Simulation summary

monoclinic Pd2 Pt3 Sb2 [No. 12]; r2SCAN meta-GGA; reflectance (450 nm): 50 %; reflectance (550 nm): 55 %; reflectance (633 nm): 59 %; reflectance (650 nm): 60 %